DFT results

diamond cubic Si in Fd-3m, In on Si's site next to interstitial O, charge +1, Cs symmetry, local vibrational mode: the 2nd highest of 2, mainly a stretch of Si-O by r²SCAN (remark: the structure may be metastable in r2SCAN) → harmonic ¹⁶O → ¹⁸O isotope shift for the defect O atom -5.1 cm-1
O-site N dopant in a-InGaZnO4, O site originally coordinated by three Zn (1.92, 1.95, 2.22 Å) and one In (2.09 Å), EF at the CBM, relative to ½N2 and ½O2 by DD-PBE0 (remark: a learned potential made the glass; not checked against measurements, and a related check on crystals missed; a single hole may be bound too weakly; one site in one model) → energy of formation for charge state 0 4.72 eV
clean Ir(111) compared with amorphous SiO2 with an OH density of 4.1 nm⁻², initial uptake of tricarbonyl(trimethylenemethane)ruthenium with no inhibitor, gas-phase precursor at a pressure of 10 Pa by transition-state theory on r2SCAN+rVV10 (no better than guessing on published processes) (remark: this method missed its lab check on sticking probabilities; first steps on ideal surfaces, not a film's selectivity; one patch of a glass that a learned potential made; the limits are for a further step that takes 1 s or no time; the reference surface relaxed to a lower form; the slab has a lower form; this approach missed its lab check on selectivity; uptake on Ir(111) may be too high) → log10 uptake-rate ratio, Ir(111) over SiO2, at 250 °C (lower bound) 7.3, log10 uptake-rate ratio, Ir(111) over SiO2, at 350 °C (lower bound) 7.0, upper estimate of log10 of the uptake rate on Ir(111) relative to SiO2 at 250 °C 8.8, upper estimate of log10 of the uptake rate on Ir(111) relative to SiO2 at 350 °C 10.3
wurtzite GaN, lithium-for-gallium substitution (Li_Ga), charge -1, spin 1/2, about C3v symmetry, nucleus: N with 4 Ga at 1.95 to 1.96 Å, 2.98 Å from the atom with the most spin, mean of 3 alike by r2SCAN on HSE06 geometries → e²Qq/h (¹⁴N) 0.22 MHz, site spin magnetisation (Voronoi-cell integration) 0.048 electrons